DFT results

Task: estimate the DFT-r2SCAN result for orthorhombic Ni3Fe3V2 [Pmmm] (remark: doubtful).
Answer: heat of formation -0.13 eV atom⁻¹

Q: What does DFT-r2SCAN give for rhombohedral ZnSrSSe [R3m]?
A: The heat of formation is -1.39 eV atom⁻¹.

Q: What does optPBE-vdW give for tetragonal Mn5WSc4 [P4/mmm] (remark: doubtful: it includes the strain energy of another functional's geometry)?
A: The heat of formation is 0.04 eV atom⁻¹.

Q: What does DFT (LDA) give for triclinic ordered MoS0.5Se1.5 [P-1] (remark: doubtful: it includes the strain energy of another functional's geometry)?
A: The heat of formation is -0.69 eV atom⁻¹.

Task: estimate the PBEsol+D3(BJ) result for CuTePSe [R3m] (remark: doubtful: it includes the strain energy of another functional's geometry).
Answer: heat of formation 0.17 eV atom⁻¹

Q: What does DFT (LDA) give for tetragonal Al2Pt2TaGe [I4/mmm] (remark: doubtful: it includes the strain energy of another functional's geometry)?
A: The heat of formation is -0.54 eV atom⁻¹.

Q: What does SOGGA give for orthorhombic FeLi4As2 [Immm] (remark: doubtful: it includes the strain energy of another functional's geometry)?
A: The heat of formation is -0.11 eV atom⁻¹.

Q: What does BEEF-vdW give for rhombohedral Pt2Ni3Co3 [R3m]?
A: The heat of formation is 0.07 eV atom⁻¹.

Q: What does r2SCAN+rVV10 give for hexagonal Ti2PtSe2Te4 [P-6m2]?
A: The heat of formation is -0.46 eV atom⁻¹.

Q: What does r2SCAN+rVV10 give for monoclinic C4H6Se4 [P21/c]?
A: The heat of formation is 0.12 eV atom⁻¹.

Task: estimate the PET-OMat-S (machine-learned potential) result for monoclinic Cu2SnSeS2 [C2/m] (remark: doubtful: it relaxed to a cell whose proportions differ from the given one's by over 8%).
Answer: heat of formation -0.15 eV atom⁻¹

Q: What does OFR2 give for hexagonal NbO [P-6m2]?
A: The heat of formation is -1.62 eV atom⁻¹.
In the lab, NbO (Pm-3m) shows a formation enthalpy of -420 kJ/mol (298 K).